[r2SCAN+D3(BJ)-ATM] Cd3HgZnS5 (R3m), (11-20) surface, 4.1 Å film: ionization energy = 6.12 eV
[DFT (PBEsol)] MgSbSe2I (100) (C2/m), 19.8 Å film: ionization energy = 5.39 eV
[HSE06 hybrid DFT] CuAsSe2, film, in (100) orientation,, about 8 Å thick (on the ordered crystal's own axes), with Sb for the outermost As: ionization energy = 5.05 eV
[BLYP] Si2C (110) (I41/amd), 4.6 Å film: ionization energy = 4.89 eV
[r2SCAN meta-GGA] K3F2Br (100) (Immm), 4.3 Å film: ionization energy = 5.53 eV
[HSE06 hybrid DFT] CrAsTe (100) (Pca21), 9.4 Å film: ionization energy = 5.27 eV
[HSE06 hybrid DFT] CaPb2O2Cl2, isolated sheet: ionization energy = 6.83 eV
[HISS+SOC] Rb2MgHF3 (100) (Immm), 4.0 Å film: ionization energy = 5.54 eV
[HSE06 hybrid DFT] CoAlCl6, neutral V_Al defect in a sheet, 32-atom cell (remark: doubtful: the cells may be in different spin or electronic states, so their differences needn't come from the stated change): ionization energy = 8.11 eV
[rVV10] HfSn4SSe9 (Cm), sheet, 2 layers (remark: doubtful): ionization energy = 5.94 eV
[r2SCAN meta-GGA] LuBiO4 (010) (C2/c), 5.5 Å film: ionization energy = 7.18 eV
[sX-LDA] CsHSe (11-20) (R3m), 11.2 Å film: ionization energy = 4.91 eV
[HSE06 hybrid DFT] ZnGeN2 (11-20) (R3m), 8.0 Å film: ionization energy = 6.11 eV
[r2SCAN+D3(BJ)] Ge2PtS2Te2 (C2/m), isolated sheet, 3 layers: ionization energy = 5.71 eV
[DFT (PBEsol)] CaMgO2, film, in (010) orientation,, about 9 Å thick: ionization energy = 4.44 eV
[r2SCAN+rVV10] PbMn2Br6 (C2/m), sheet, 2 layers: ionization energy = 6.68 eV